Calculated properties

## thermal ALD of TiSi2 on Si/Ti-terminated C54-TiSi2(131) (axes a < b < c) from TiI4, then Si2Cl6, then H2, doses: 10 Pa for 2 s then 100 Pa for 10 s then 100 Pa for 10 s, with 5 s purges
a mean-field microkinetic model on RPBE//rev-vdW-DF2 (worse than guessing on published processes) results
remark: this model missed its lab check; etching; that may be false, as this functional puts deposition too far uphill; the amount may depend on the film's assumed reach; etching may be this functional's error
net growth per cycle of silicon at a deposition temperature of 400 °C: -10 atoms/nm²
net growth per cycle of titanium at a deposition temperature of 400 °C: -5.0 atoms/nm²

## initially clean α-Al2O3(1-102) surface after adsorption of 6.6 HBr molecules per nm², 1.22 nm² cell
HSE06//r2SCAN+rVV10 results
remark: a rebuilt layer, which a real surface needn't reach
vacuum level shift relative to the unmodified surface, referenced to the electrostatic potential deep in the slab: 1.95 eV

## Cu(111) (clean surface), C atom (bonded to 3 H and C; one of 2 alike) of intact adsorbed SiH3(NEt2), coverage 1.14 per nm²
PBEsol ΔSCF on r2SCAN+rVV10 geometries results
remark: not checked against measurements; the hole is probably overscreened in this small cell
core-level C 1s binding-energy shift (relative to C bonded to 3 H and C in gaseous SiH3(NEt2), after adding the adsorbate-free surface's work function): -0.81 eV

## Ni (Fm-3m), step along [011] on the (100) surface, unreconstructed, one layer high, from the vicinal (3 -1 1) surface with terraces 3.7 Å wide
GGA-PBEsol results
drop in ledge energy per repeat length on geometry optimization: 32 meV
additional missing neighbours per period along the step compared with the terraces (within 2.94 Å): 1
step-edge repeat length: 2.45 Å
step height: 1.73 Å

## otherwise H-covered Si(001)-2×1, reaction F* + H* → HF(g) (recombinative desorption) at facing atoms of two dimer rows (Si-F and Ge-H), 2.36 nm² cell
HSE06-D3(BJ)//r2SCAN+rVV10 with a ωB97M-V cluster correction results
remark: r2SCAN+rVV10 missed its lab check on barriers; a state with two lone dangling bonds may have a lower, spin-polarized form
barrier height ΔE‡: 3.16 eV
back-reaction barrier from the surface-bound products: 0.12 eV

## the reaction SiHI3* → SiHI2* + I* on Ni-terminated δ-Ni2Si(100) (axes b < a < c) precovered with 2.9 PF3 per nm², 1.05 nm² cell
rev-vdW-DF2 results
remark: not checked against measurements; the layer rearranges into a higher form than its reference, and a lower one may exist; an adsorbate has partly split; an adsorbed state may be short-lived
reaction energy relative to isolated adsorbed species, without coadsorbate interactions: -0.95 eV

## amorphous In-Ga oxide (In:Ga = 1:5), O atom (bonded to 3 Ga; 3.11 Å from the defect) at interstitial H (charge -1; as a hydroxyl; nearest metals Ga at 2.3 Å, Ga at 2.5 Å, Ga at 2.6 Å, Ga at 2.7 Å and Ga at 2.9 Å)
LAK on r2SCAN geometries results
remark: such values missed their lab check; a learned potential made the glass; metals trap two of the electrons, and in HSE06 such forms are almost never as stable as charge +1; includes a lasting rearrangement of the glass
¹⁷O NMR quadrupolar coupling parameter C_Q: 5.59 MHz

## hexagonal cobalt metal (P63/mmc), (20-21)-oriented surface, unreconstructed, terrace ending in a close pair of planes, vicinal to (10-11), second lowest-energy edge termination in PBEsol, whose least coordinated atom is Co with 6 neighbours
GGA-PBEsol results
remark: not checked against measurements
work function Φ: 4.56 eV
experimental value: Co (hcp, P63/mmc): work function 5 eV

## cubic tungsten mononitride (Pm-3m), migration of the F interstitial, at rest F takes a site of N and pushes that atom out, under 1 bar each of HF and H2, as if the solution stayed dilute and no compound formed
PBEsol + harmonic transition-state theory on rescaled r2SCAN geometries and vibrations results
remark: not checked against measurements; the lowest interstitial has a host atom off its site, which may take a high barrier to reach; in the undisturbed crystal it would dissolve less, bind to vacancies much more strongly and perhaps move faster; a lower path may have been missed; reaching this path from the most stable site may cost more
log₁₀ of the permeability Φ (atoms m⁻¹ s⁻¹) at 100 °C: -68.8
log₁₀ of the permeability Φ (atoms m⁻¹ s⁻¹) at 400 °C: -30.1
log₁₀ of the permeability Φ (atoms m⁻¹ s⁻¹) at 800 °C: -12.1

## amorphous indium zinc oxide with an atomic In:Zn ratio of 1:1, O atom (bonded to 4 In; 3.35 Å from the defect) at interstitial H (charge -1; as H on metal; nearest metals Zn at 1.6 Å, Zn at 1.7 Å, In at 3.3 Å, Zn at 3.5 Å and In at 3.6 Å)
r²SCAN results
remark: such values missed their lab check; a learned potential made the glass; usually not the lowest form at this charge
¹⁷O NMR quadrupolar coupling parameter C_Q: -2.52 MHz
quadrupole asymmetry parameter η: 0.68

## the aqueous equilibrium [Cd(HSO4)(H2O)5]⁺ ⇌ [Cd(SO4)(H2O)5] + H⁺, ligand, in any protonation state: sulfate
r2SCAN-D4/SMD//B3LYP-D4 with no outer waters and a literature proton hydration energy results
remark: the same calculation in ωB97M-V/SMD missed its lab check; the method's mean absolute error on like measurements is 4.0 log units
pKa (25 °C): -1.5

## clean β-Si3N4(0001) slab, surface N atom (bonded to 2 Si, and to C of the adsorbate; 0.3 Å below the adsorbate-free surface's top heavy atom) beside intact adsorbed hexafluorobutadiene, coverage 0.67 per nm²
r2SCAN+rVV10 results
remark: the surface is metastable, as it has a lower form; at best metastable, as a reacted form is lower
shortest N–Si bond: 1.70 Å
largest bonded N–Si distance: 1.78 Å
N(surface)-C(adsorbate) bond distance: 1.43 Å

## deprotonation of [Ge(C2H3O2)(C2H4O2)(OH)3] to [Ge(C2H3O2)2(OH)3]⁻ and H⁺ in aqueous solution, ligand, in any protonation state: acetate
PBE0-D3(BJ)/SMD//B3LYP-D4 with no outer waters and a literature proton hydration energy results
remark: the same calculation in ωB97M-V/SMD missed its lab check; the method's mean absolute error on like measurements is 4.1 log units
pKa (25 °C): 3.3

## bilayer of SnSSe (Se-Sn-S from the bottom) on SnSSe (S-Sn-Se from the bottom) in AbC CaB stacking, sites lettered from the bottom, anions in capitals
HSE06-D3(BJ) on r2SCAN+rVV10 geometries results
remark: not checked against measurements; sensitive to the layer spacing, which this method didn't relax
E − E(AbC AbC): 123.68 meV per unit cell

## amorphous indium zinc oxide with an atomic In:Zn ratio of 1:3, Zn atom (with a share of the trapped electrons; neighbours O at 1.97, 2.00 and 2.09 Å; nearest metal Zn at 2.57 Å; 1.78 Å from the defect) at an O vacancy (charge 0; the missing O was bonded to 1 In and 3 Zn; nearest metals Zn at 1.6 Å, Zn at 1.8 Å, Zn at 1.8 Å, In at 2.6 Å and Zn at 3.1 Å)
r2SCAN ΔSCF results
remark: not checked against measurements; a learned potential made the glass
Zn 2p BE shift vs. mean Zn BE of the defect-free film: -0.24 eV

## gaseous Mg(OiPr)2, name: diisopropoxomagnesium
ωB97M-V//ωB97X-D3(BJ) results
Mg 3s component of the MO hosting the attached electron after geometry relaxation of the anion: 62 %
O 2s component of the MO hosting the attached electron after geometry relaxation of the anion: 5 %
added-electron orbital character not attributable to occupied free-atom shells (geometry-optimized anion): 29 %
RMS radius of the excess-electron orbital in the relaxed anion: 2.4 Å

## gas-phase oxidative addition Cu(acac) + N2H4 → Cu(acac)(NH2)2, acac: acetylacetonate
ωB97X-D3(BJ) results
Hirshfeld atomic charge on copper in reactant 1: 0.41 e
second-reactant N-N bond length for the bond that reacts: 1.42 Å
bond order (Mayer) of the second reactant's N-N bond involved in the reaction: 1.08
reaction-site N charge in the second reactant from Hirshfeld population analysis: -0.23 e

## Os (P63/mmc), Ge on Os's site at the I2 stacking fault on (0001)
r²SCAN results
remark: this method missed its lab check; the reference site may not be converged
Δγ per 1% of sites (dilute random solution estimate): -38.3 mJ/m²

## [La(C10H12N2O8)(H2O)3]⁻ anion in water, roughly capped square antiprismatic, singlet, ligand bound by 2 amine N and 4 carboxyl O; ligand, in any protonation state: ethylenediaminetetraacetate
ωB97M-V/SMD//B3LYP-D4 with no outer waters results
E_HOMO: -9.442 eV
LUMO energy (may be a diffuse state): 0.564 eV
Gibbs energy of solvation in a continuum solvent: -379.3 kJ mol⁻¹
dipole moment about the center of mass: 5.28 D

## dissociation of adsorbed O2 into 2 O adatoms on Ru(0001) with CH3 preadsorbed at 5.9 nm⁻², 1.02 nm² cell
harmonic transition-state theory on r2SCAN+rVV10//rev-vdW-DF2 results
remark: the same calculation in rev-vdW-DF2 missed its lab check on clean surfaces' barriers; an adsorbed state may be short-lived
log10 of the forward rate coefficient in s⁻¹ at 200 °C: 12.0
log10 of the forward rate coefficient in s⁻¹ at 300 °C: 12.2
log10 of the forward rate coefficient in s⁻¹ at 400 °C: 12.3

## trigonal tungsten hemicarbide (P-31m), Ge impurity, rich limits set by the pure elements or spontaneous vacancies, ignoring other compounds
PBEsol on r2SCAN geometries results
remark: not checked against measurements
W-rich equilibrium activation enthalpy of interstitial diffusion, with its most stable site as the zero of energy: 3.11 eV
C-rich equilibrium activation enthalpy of interstitial diffusion, with its most stable site as the zero of energy: 3.22 eV

## Ge (Fd-3m) substitutionally doped with 1.4×10²¹ cm⁻³ V (3.12 at.%), periodic array of neutral dopants, at the undoped r2SCAN lattice, no spin-orbit coupling, conduction band edge taken at L
TASK on r2SCAN geometries results
remark: not checked against measurements
number of delocalised holes introduced per dopant: 1

## O-vacancy defect in a-In-W-Zn-O of metal composition In:W:Zn = 3:1:2 (atomic), mean over 3 sites with 2 In around the O site
HSE results
remark: a learned potential made the glass; probably too shallow; leaves out levels buried in the valence band; some of its traps are shallow in r2SCAN, and may ionise in a larger cell
occupied KS defect level relative to the CBM, charge state 0: -1.44 eV

## tetragonal Nb4N3 (I4/mmm), Zn_Nb, the lowest of the inequivalent sites
r²SCAN results
Zn Bader charge: 0.63 e
Zn magnetic moment: 0 μB
V_rel: -1.0 Å3
nearest Zn–N separation: 2.25 Å
nearest Zn–Nb separation: 2.78 Å

## amorphous In-Ga-Zn-O (In:Ga:Zn = 1:2:1), O atom (bonded to 1 In, 1 Ga and 1 Zn; 2.44 Å from the defect) at interstitial H (charge -1; as H on metal; nearest metals Ga at 1.6 Å, Ga at 1.8 Å, Ga at 2.8 Å, In at 3.0 Å and Ga at 3.2 Å)
LAK on r2SCAN geometries results
remark: such values missed their lab check; a learned potential made the glass; usually not the lowest form at this charge
¹⁷O NMR quadrupolar coupling parameter C_Q: 5.29 MHz

## exchange reaction NiCl2(g) + SiH2Cl2(g) → NiHCl(g) + SiHCl3(g)
PW6B95-D3(BJ)//ωB97X-D3(BJ) results
remark: not checked against measurements
TS enthalpy at 298 K vs. separated reactants (triplet path, step 2 of 2): 31.3 kJ mol⁻¹

## ScBr adsorbed on the (010) surface of ScSi with mixed Sc/Si termination (lattice parameters c < a < b)
rev-vdW-DF2 results
closest Sc(ads)–Si(surf) contact: 2.58 Å
shortest scandium-scandium bond from adsorbate to surface: 3.29 Å
closest Br(ads)–Sc(surf) contact: 2.73 Å
Sc–Br bond distance in the adsorbate: 2.61 Å

## dissociation of adsorbed CHOH into adsorbed COH and H on Rh(100)
rev-vdW-DF2 results
breaking C-H bond distance at the TS: 1.40 Å
magnitude of the TS imaginary frequency with the slab atoms held fixed: 306 cm⁻¹
q_Bader(ads) at the TS: -0.25 e
zero-point energy correction to the forward activation energy: -0.15 eV

## Y/P co-substituted anatase TiO2 with 1 Y and 1 P on the Ti sublattice per 16 f.u., lowest arrangement found, stress-free, space group Pm
r2SCAN+rVV10 results
remark: not checked against measurements
lattice constant along the shortest axis: 3.707 Å
second-largest lattice parameter: 3.860 Å
largest of the lattice constants a, b and c: 9.778 Å
Vf.u.: 34.98 Å3
maximum atomic displacement from ideal positions: 0.64 Å

## amorphous indium zinc oxide with an atomic In:Zn ratio of 5:1, Zn atom (neighbours O at 1.96 and 1.97 Å; H at 1.64 Å; nearest metal Zn at 2.73 Å; 1.47 Å from the defect) at an O vacancy with one H 2.3 Å away (charge -1; as H on metal; the missing O was bonded to 1 In and 2 Zn; the metals nearest to the vacant site are Zn at 1.5 Å, Zn at 1.6 Å, In at 1.8 Å, In at 3.0 Å and In at 3.7 Å)
LAK ΔSCF on r2SCAN geometries results
remark: not checked against measurements; a learned potential made the glass; it may ionize in a larger cell; metals trap two of the electrons, and in HSE06 such forms are almost never as stable as charge +1; without the cell's charged background, about 0.2 eV higher per unit of positive charge
Zn 2p BE shift vs. mean Zn BE of the defect-free film: -0.02 eV

## bare W(110), Si atom (bonded to N and 3 C) of intact adsorbed trimethyl(pyrrolidino)silane, coverage 0.88 per nm²
RPBE ΔSCF on r2SCAN+rVV10 geometries results
remark: not checked against measurements; the hole is probably overscreened in this small cell
core-level Si 2p3/2 binding-energy shift (relative to Si bonded to N and 3 C in gaseous SiMe3(NC4H8), after adding the adsorbate-free surface's work function): 0.29 eV

## wurtzite GaN (P63mc), Cd on Ga's site next to Fe on Ga's site, charge 0, spin 2, about C1 symmetry
PBEsol on HSE06 geometries results
net spin magnetization summed over all Cd sites: 0.00 electrons
net spin magnetization summed over all Fe sites: 3.22 electrons
net spin magnetization summed over all Ga sites: 0.16 electrons
net spin magnetization summed over all N sites: 0.62 electrons